First-principles data

Calculations on a N–Sn defect pair (N_Si–Sn_Si) in diamond cubic silicon [Fd-3m, no. 227] (charge 0, spin 1/2, about C3v symmetry, nucleus: Si with 4 Si at 2.35 to 2.36 Å, 6.0 Å from the atom with the most spin, mean of 3 alike) with PBEsol on HSE06 geometries (remark: the isotropic part lacks core polarization) yield an isotropic ²⁹Si hyperfine parameter A_iso of -19.2 MHz and an anisotropic part b of the silicon-29 hyperfine interaction (where A∥ = a + 2b) of -1.37 MHz.